* gaseous Ti(vinyl)4, name: tetravinyltitanium: ωB97X-D3(BJ) minimum Ti–C distance between central atom and ligand 2.041 Å, longest Ti(center)–C(ligand) distance 2.068 Å, smallest C–Ti–C bond angle 107 deg, θ_max(C–Ti–C) 112 deg
* gaseous [TiMe4]2: PBE0-D3(BJ) min. d(Ti-C) (central atom–ligand) 2.071 Å, longest Ti–C coordination distance at the Ti center 2.297 Å, q(Ti) of the central atom, IAO 1.36 e, Bader charge of the central Ti atom 1.95 e, M···M distance (M = central atom) 2.934 Å
* gaseous TiCpBr3⁻, doublet, anion of: tribromo(cyclopentadienyl)titanium: ωB97X-D3(BJ) minimum Ti–C distance between central atom and ligand 2.318 Å, longest Ti(center)–C(ligand) distance 2.400 Å, minimum Ti–Br distance between central atom and ligand 2.473 Å, longest Ti(center)–Br(ligand) distance 2.497 Å, smallest Br–Ti–Br bond angle 101 deg, θ_max(Br–Ti–Br) 103 deg
* gaseous TiCp2⁺, doublet, cation of: bis(cyclopentadienyl)titanium: ωB97X-D3(BJ) minimum Ti–C distance between central atom and ligand 2.261 Å, longest Ti(center)–C(ligand) distance 2.332 Å, cyclopentadienyl–titanium–cyclopentadienyl angle 147 deg
* gaseous [Ti(vinyl)4]2: PBE0-D3(BJ) min. d(Ti-C) (central atom–ligand) 2.036 Å, longest Ti–C coordination distance at the Ti center 2.489 Å, q(Ti) of the central atom, IAO 1.23 e, Bader charge of the central Ti atom 1.93 e, M···M distance (M = central atom) 2.905 Å